Simulation summary

Formula & Space group & Method & Remark & ΔH_mix relative to CdAl₂SeTe₃ (P1) and CdIn₂SeTe₃ (P1) [meV atom⁻¹] \\
\hline
CdAlInSeTe3 & P1 & HSE & doubtful: it includes the strain energy of another functional's geometry & -0.409 \\